{"formula": "ordered Ba₀.₅Sr₀.₅MnO₃", "sg": "No. 187", "xc": "r2SCAN+U", "formation energy [eV per atom]": -2.5}
{"formula": "O₄PV", "sg": "No. 31", "xc": "r2SCAN+rVV10", "formation energy [eV per atom]": -2.5}
{"formula": "IrLiS₂", "sg": "No. 156", "xc": "evGW0", "theoretical band gap [eV]": 2.3}
{"formula": "F₆RbRu", "sg": "No. 148", "xc": "r2SCAN+rVV10", "density [g/cm³]": 4.19, "energy above competing phases [meV/atom]": -167, "cohesive energy [eV/atom]": 4.02}
{"formula": "N₂O₂PTa", "sg": "No. 43", "xc": "r2SCAN+rVV10", "volume [Å³ per atom]": 10}
{"formula": "ScB3C", "sg": "Pbam", "xc": "r²SCAN", "density [g/cm³]": 3.04, "energy above competing phases [meV/atom]": 291, "cohesive energy [eV/atom]": 6.33, "states at Fermi level [per eV per atom]": 0.27}
{"formula": "Rb₂S₃Si", "sg": "No. 12", "xc": "G0W0@r2SCAN", "theoretical excess of the least direct gap over the band gap by G0W0, before the exciton [eV]": 0.09}
{"formula": "FO₅V₃", "sg": "No. 31", "xc": "r2SCAN+U+rVV10", "density [g/cm³]": 4.58}